First-principles data

At the DFT (r2SCAN) level, BaPd(SeO3)2 (C2/c) shows a distance to the next valence band of 0.00 eV.
At the r2SCAN+U level, the lithium copper cadmium fluoride Li2CuCdF6 (C2/c) shows an energy of formation of -2.53 eV/atom.
According to r2SCAN+U, RaCr2(P2O7)2 (P-1) has a Curie Weiss temperature of 2.0 K.
At the r2SCAN+rVV10 level, FrEuMnSe3 (Cmcm) shows a field gradient Vzz (Fr) of 13.0 ×10²¹ V/m², a field gradient's asymmetry (Fr) of 0.44, a field gradient Vzz (Eu) of 4.76 ×10²¹ V/m², a field gradient's asymmetry (Eu) of 0.06, a quadrupole coupling size (Eu) of 104 MHz and a highest NQR line (Eu) of 31.2 MHz.
At the r2SCAN+rVV10 level, C8H7Cl2N3S (P-1) shows an elastic constant (C45) of -1.4 GPa, an elastic constant (C46) of -4.4 GPa and an elastic constant (C56) of 0.3 GPa.
At the DFT (r2SCAN) level, Cr2FeCo9 intermetallic (P4/mmm) shows a states at the Fermi level per eV per atom of its element (Cr 3d) of 0.59, a states at the Fermi level per eV per atom of its element (Fe 3d) of 0.46 and a states at the Fermi level per eV per atom of its element (Co 3d) of 0.86.
At the DFT (r2SCAN) level, Mg5RuZn6 intermetallic (Cmmm) shows an energy of formation of -0.08 eV/atom.
At the DFT (r2SCAN) level, ScAmSe3 (Cmcm) shows a states at the Fermi level per eV per atom of its element (Sc 3d) of 0.078, a states at the Fermi level per eV per atom of its element (Am 6d) of 0.10, a states at the Fermi level per eV per atom of its element (Am 5f) of 1.81 and a states at the Fermi level per eV per atom of its element (Se 4p) of 0.26.
At the DFT (r2SCAN) level, the copper magnesium fluoride CuMg2F6 (Cmce) shows a volume of 10.6 Å³/atom.
According to r2SCAN+U, Rb3MnF5 (I4/mcm) has an electron mass (in the ab plane) of 0.57 m_e and an electron mass (along c) of 0.55 m_e.
According to DFT (r2SCAN), DyMn12 (I-4m2) has a mean Bader charge (Dy) of 1.53 e and a mean Bader charge (Mn) of -0.13 e.
According to hybrid DFT (HSE06), La5Re2O12 (C2/m) has a theoretical least direct gap of 1.24 eV.
According to DFT (r2SCAN), Ti5CuGa3 intermetallic (P63/mcm) has a states at the Fermi level of 0.73 per eV per atom.
At the DFT (r2SCAN) level, LaPd7 intermetallic (Fm-3m) shows a reflectance (450 nm) of 41 %, a reflectance (550 nm) of 45 %, a reflectance (633 nm) of 50 % and a reflectance (650 nm) of 52 %.
At the DFT (r2SCAN) level, Sc6BBi2 (Fm-3m) shows a mean spins with what they induce (Sc) of 0.72 μB.
According to DFT (r2SCAN), the titanium nickel phosphide TiNi2P2 (P-3m1) has a volume of 13.2 Å³/atom.
According to r2SCAN+rVV10, InSiSe3 (C2/m) has a mean electron mass of 0.32 m_e.
At the DFT (r2SCAN) level, Ni3Rh2 intermetallic (R-3m) shows a volume of 12.2 Å³/atom.
At the DFT (r2SCAN) level, the rubidium beryllium hydride Rb4BeH6 (Cm) shows an electron mass (along b) of 1.0 m_e, an electron mass (at 8° from the normal to the ab plane) of 1.5 m_e and an electron mass (at 8° from a) of 2.4 m_e.
According to DFT (r2SCAN), Zr4FeCo3 intermetallic (I4/mmm) has a mean Bader basin volume (Zr) of 14.4 Å³, a mean Bader basin volume (Fe) of 18.6 Å³ and a mean Bader basin volume (Co) of 18.5 Å³.
According to r2SCAN+rVV10, AgSn2SbTe4 (P2/m) has a unscreened plasma energy of free electrons of 2.53 eV, a least unscreened plasma energy over polarisations of 1.89 eV, a lowest plasmon of 15.22 eV, a plasmonic quality −ε1/ε2 at 633 nm of 0.44, a sunlight absorbed by an opaque piece of 32 % and a daylight through a 10 nm film of 18 %.
At the r2SCAN+U level, the rubidium nickel oxide Rb3NiO3 (Cmcm) shows an energy of formation of -1.25 eV/atom.
At the DFT (r2SCAN) level, Sr2Pt3Ga5 intermetallic (Ibam) shows a width of hyperbolic range of 0.00 eV and a mean interband ε2 from 800 to 2500 nm of 41.
At the r2SCAN+rVV10 level, BaAgTeCl (P4/nmm) shows a bulk over shear modulus of 2.78, a longitudinal sound speed of 3.12 km/s, a transverse sound speed of 1.54 km/s, a mean sound speed of 1.73 km/s, a Debye temperature of 168 K and a minimum lattice thermal conductivity of 0.37 W/(m K).